Simulation summary

crystal & symmetry & system & functional & remark & result \\
\hline
BaSr2Nb3O9 & P4/mmm, No. 123 & under biaxial strain of -0.75% in the (001) plane & PBEsol & - & lattice strain Δd/d0 of the (001) planes 0.486 % \\
YReOs2Si2 & Cmmm, No. 65 & - & PET-OMat-S (machine-learned potential) & - & volume 16.5 Å³ per atom \\
SrAl2HfO6 & P4/mmm, No. 123 & - & PBEsol & - & elastic constant C33 385.2 GPa; elastic constant C44 147.4 GPa; Hill-averaged Poisson ratio 0.223; longitudinal wave velocity of the polycrystalline aggregate 7.559 km/s; transverse sound velocity vt of the polycrystalline aggregate 4.513 km/s; θD from the mean sound velocity 691.4 K \\
Ti7NbN8 & C2/m, No. 12 & - & PET-OMAD-S (machine-learned potential) & - & E_f -1.87 eV atom⁻¹ \\
HfZr2TiO8 & Pm, No. 6 & - & LDA & - & average electron effective mass 1.03 mₑ \\
ScGaAl2O6 & R3 & - & WC & - & computed minimum direct band gap 4.608 eV \\
Sr2TiReO6 & Fm-3m, No. 225 & - & PBEsol & - & computed band-gap energy 0.00 eV \\
BaNi2GeAs & C2/m & -2% uniaxial strain along [010] & PBEsol & - & volume 19.5 Å³ per atom \\
Hf2P2S & P-3m1, No. 164 & - & PBE & - & volume 19.2 Å³ per atom \\
HfSSe & C2/m, No. 12 & [010]–[100] shear strain: +2.4% & GW (G₀W₀@PBE) & - & computed minimum direct band gap 1.101 eV \\
Sc2InAlN4 & R3m, No. 160 & ordered, space group R3m, 30% unlike pairs & PET-MAD-S 1.6 (machine-learned potential) & - & E_f -1.40 eV atom⁻¹ \\
La2TiMoN4 & P-6m2, No. 187 & - & PBE & - & E_f -0.97 eV atom⁻¹ \\
PtSSe & - & 2D sheet, in-plane εxx = εyy = +2.4% & PBEsol & doubtful & ionisation energy 6.02 eV \\
Ba4MoWCr2O12 & I4/mmm, No. 139 & constrained to the Sr4MoWCr2O12 lattice & LDA & - & average nearest-neighbor distance 2.061 Å; average Ba-site bond length (12 nearest neighbors) 2.732 Å \\
Sn5GeSi10 & P2, No. 3 & - & PET-MAD-S 1.6 (machine-learned potential) & - & E_f 0.13 eV atom⁻¹ \\
antimony trisulfide (Sb2S3) & - & 2D sheet & PBEsol & without LO-TO splitting & highest optical phonon frequency at Γ 289 cm^-1 \\
HfZrSe2Te2 & Pm, No. 6 & -0.8% [001] uniaxial strain & PBE+D3(BJ) & - & volume 26.4 Å³ per atom \\
SnSb2O6 & R3, No. 146 & - & LDA & - & average electron effective mass 1.32 mₑ \\
BaCeNCl3 & Ima2, No. 46 & under biaxial strain of +3.6% in the (001) plane & PBE & - & d_max from N to its first coordination shell 2.099 Å; lattice strain Δd/d0 of the (001) planes 0.085 % \\
Ca3BiPO8 & R3m, No. 160 & - & SevenNet-0 (machine-learned potential) & without LO-TO splitting & highest optical phonon frequency at Γ 924 cm^-1 \\
wurtzite cadmium selenide & - & [11-20]–[1-100] shear strain: +2.25% & PET-OMat-S (machine-learned potential) & - & lowest zone-centre optic mode frequency (negative when imaginary) 36.78 cm^-1 \\
zirconium germanate (ZrGeO4) & Cmmm, No. 65 & - & PBEsol & - & average electron effective mass 0.37 mₑ \\
MoTa2VO8 & Cm, No. 8 & under biaxial strain of +1% in the (001) plane & PBE & - & computed band-gap energy 0.00 eV \\
KTiSe2 & R3m & -4.5% biaxial strain in the (0001) plane & r²SCAN & - & DOS near EF (about ±0.2 eV) 0.338 states/eV per atom; Fermi velocity averaged over the Fermi surface 2.770 10⁵ m/s; spin polarization near EF 35.35 %; maximum local spin moment 0.742 Bohr magnetons \\
Sn2GeMgO4 & - & 2D sheet, uniaxial ε = +1.6% along the shortest lattice translation & PBEsol & doubtful & average electron effective mass 1.83 mₑ \\
Cu3In2AlO6 & P-3m1 & +1% biaxial strain in the (10-10) plane & SevenNet-l3i5 (machine-learned potential) & - & volume 12.9 Å³ per atom \\
delta-tungsten mononitride & - & under biaxial strain of -3% in the (0001) plane & PBEsol & - & DOS near EF (about ±0.2 eV) 0.493 states/eV per atom; Fermi velocity averaged over the Fermi surface 7.520 10⁵ m/s; strain energy Es 40.39 meV atom⁻¹; avg. in-plane stress (+ = tension) -23.20 GPa \\
HfSi5N8 & R-3m, No. 166 & - & MACE-MPA-0 (machine-learned potential) & - & bulk modulus B 264 GPa \\
TaTiN2 & P4/mmm, No. 123 & - & WC & doubtful & DOS near EF (about ±0.2 eV) 0.405 states/eV per atom \\
TiSi2O6 & C222 & -2.4% biaxial strain in the (100) plane & PET-MAD-S 1.6+D3(BJ) (machine-learned potential) & - & strain energy Es 8.218 meV atom⁻¹; avg. in-plane stress (+ = tension) -3.480 GPa \\
ZrGe3O8 & Cm & - & SevenNet-l3i5 (machine-learned potential) & - & E_f -1.93 eV atom⁻¹ \\
GeY2S4 & I-4m2, No. 119 & +1.5% [001] uniaxial strain & PBE & - & unit-cell parameter a 5.493 Å; c 11.16 Å; mass density 3.735 g cm⁻³; average nearest-neighbor distance 2.730 Å; shortest S nearest-neighbour distance 2.722 Å; d_max from S to its first coordination shell 2.848 Å \\